Computed values

In experiments on CaSO4 (Cmcm), the formation enthalpy is -1432.7 kJ/mol (298 K). At the DFT (LDA) level, calcium sulfate (I4_1/amd, #141) shows a formation energy per atom of -2.6 eV per atom.

At the RPA@r2SCAN level, TaSrN2 (R-3m, #166) (remark: doubtful: it includes the strain energy of another functional's geometry) shows a formation energy per atom of -1.1 eV per atom.

At the DFT-PBEsol level, CdAlZn4Ti6 (C2/m, #12) shows an electronic density of states near the Fermi level (within about 0.4 eV) of 0.999 states/eV per atom, a spin polarization around the Fermi energy of -3.61 %, a G_VRH of 44.59 GPa, a Young's modulus (Voigt–Reuss–Hill average) of 118.8 GPa, a largest normal-mode wavenumber at the simulation cell's Brillouin-zone center of 335.6 cm-1 and a largest local magnetic moment (spin contribution) of 0.186 μ_B.

According to DFT-r2SCAN, Sc2Te3 (C2/c) (at 2 GPa) has a frequency of the lowest Γ-point optical mode (negative values denote imaginary frequencies) of 46.41 cm-1.

At the PET-MAD-S 1.6+D3(BJ) (machine-learned potential) level, Ga4InP5 (R3m, #160) shows a second-order elastic constant C44 of 39.19 GPa, a ν_VRH of 0.257, an estimated Vickers hardness (empirical correlation) of 6.804 GPa, a speed of sound (longitudinal, polycrystalline) of 5.632 km/s, a transverse sound velocity vt of the polycrystalline aggregate of 3.222 km/s and a Debye temperature from elastic constants of 386.4 K.

According to SG4, Ge3Si2C (P3m1, #156) has a second-order elastic constant C33 of 222.3 GPa, a second-order elastic constant C44 of 53.61 GPa, a ν_VRH of 0.255, an estimated Vickers hardness (empirical correlation) of 8.422 GPa, a speed of sound (longitudinal, polycrystalline) of 6.188 km/s and a transverse sound velocity vt of the polycrystalline aggregate of 3.551 km/s.

According to DFT-PBEsol, Hf8CN (Fm-3m, #225) (remark: without LO-TO splitting) has a highest Γ-point phonon frequency of 564 cm-1.

According to DFT-PBEsol, NaC2Se2 (C2/m) has a cell volume per atom of 24 Å3/atom.

At the PET-OMat-S (machine-learned potential) level, MoCoN2 (P6_3mc, #186) shows a cell volume per atom of 10 Å3/atom.

According to PET-OMat-S (machine-learned potential), InAgSeS (Pm, #6) has a formation energy per atom of -0.4 eV per atom.

At the BEEF-vdW level, ScNbO4 (I41/a) shows a formation energy per atom of -3.1 eV per atom.

At the PBEsol+DMFT level, CoNi7 (Fm-3m) (on the lattice of CoIr7) shows a calculated band gap of 0.0 eV.

At the MACE-MPA-0 (machine-learned potential) level, Sn2Al3CoY3 (P-62m, #189) shows a frequency of the lowest Γ-point optical mode (negative values denote imaginary frequencies) of 93.51 cm-1.

According to BLYP, AlGa3PN3 (Pm, #6) (uniaxially strained by +1.6% along [100]) has a calculated band gap of 0.0 eV.

At the DFT-PBEsol level, wurtzite cadmium selenide (uniaxially strained by -1.5% along [11-20]) shows a frequency of the lowest Γ-point optical mode (negative values denote imaginary frequencies) of 32.31 cm-1.

At the BLYP level, Sn4Ag4CaBa3 (C2, #5) (remark: doubtful: it includes the strain energy of another functional's geometry) shows a BaAgSn–CaAgSn mixing energy (Imm2 endmembers as reference) of 11.69 meV/atom.